{"formula": "4H-silicon carbide", "case": "Ta-for-Si substitution (TaSi), 4H polytype, charge 0, spin 1/2, on the quasi-cubic site of Si, about C1 symmetry, nucleus: Si with 4 C at 1.87 to 1.90 Å, 3.21 Å from the atom with the most spin", "xc": "HSE06", "remark": "not fully relaxed; the isotropic part lacks core polarization", "weakest principal silicon-29 hyperfine coupling [MHz]": -63.2, "median-magnitude eigenvalue of A(²⁹Si) [MHz]": -63.8, "largest-magnitude principal value of the ²⁹Si hyperfine tensor [MHz]": -71.7}
{"formula": "diamond cubic Si", "sg": "Fd-3m", "case": "Au on Si's site next to Se on Si's site, charge +2, spin 1/2, about Cs symmetry, nucleus: Si with 4 Si at 2.35 to 2.37 Å, 7.82 Å from the atom with the most spin, mean of 2 alike", "xc": "HSE06", "remark": "the isotropic part lacks core polarization", "weakest principal silicon-29 hyperfine coupling [MHz]": -6.39, "median-magnitude eigenvalue of A(²⁹Si) [MHz]": -6.84, "largest-magnitude principal value of the ²⁹Si hyperfine tensor [MHz]": -14.6}